First-principles data

Q: What does mBJ give for Sc5AlN6 (R3, no. 146)?
A: The hole eff. mass (directional harmonic avg.) is 0.469 m_e.

Task: estimate the PBE result for CdSn2O3 (P21/m) (on the lattice of PbSn2O3).
Answer: calculated electronic band gap 0.00 eV

Task: estimate the PBE+U result for Ruddlesden-Popper Sr3Fe2O6 (I4/mmm, no. 139).
Answer: mean atomic volume 14.3 Å^3/atom

Task: estimate the PBEsol result for GeSi2N4 (P21/m) (at 5 GPa).
Answer: hole eff. mass (directional harmonic avg.) 1.125 m_e

Q: What does r2SCAN give for Sc4Y3N7 (C2/m, no. 12)?
A: The calculated min. direct gap is 1.021 eV.

Q: What does r2SCAN give for Mg2CdZn2Te5 (Imm2, no. 44)?
A: The volumetric mass density is 4.838 g/cm3, the mean nearest-neighbour distance is 2.732 Å, the unit cell dimension a is 4.472 Å, the unit-cell edge length b is 4.477 Å, the lattice constant c is 31.88 Å and the average Te-site bond length (4 nearest neighbors) is 2.748 Å.

Q: What does optB88-vdW give for rock-salt ZrN (Fm-3m) (at 8 GPa)?
A: The calculated electronic band gap is 0.00 eV.
Experimentally, ZrN (NaCl type, Fm-3m) at ambient pressure has a band gap of 0 eV (a metal, no gap).

Q: What does PBE give for Ni2Cu3 (C2/m) (-1% biaxial strain in the (001) plane)?
A: The calculated electronic band gap is 0.00 eV.